Simulation summary

| compound | method | Pt-C distance in the transition state (breaking bond) [Å] | magnitude of the transition state's imaginary frequency (rigid slab) [cm-1] | net Bader charge on the adsorbate in the transition state [e] | zero-point correction to the forward barrier [eV] |
|---|---|---|---|---|---|
| the reaction Pt(MeCp)(CH3)3* → Pt(MeCp)(CH3)2* + CH3* on Si-terminated PtSi(011) (axes b < a < c) | rev-vdW-DF2 | 2.33 | 313 | -0.30 | -0.06 |